First-principles data

According to PBEsol at r²SCAN's lattice, Pt_{Si}-F_{i} in elemental silicon (charge +1, Cs but nearly C3v symmetry, local vibrational mode: the only one found about its light atoms, mainly a stretch of Si-F) (remark: further local modes may be missing) has a harmonic wavenumber for a supercell of 64 lattice sites with single-k-point sampling of 765 cm⁻¹.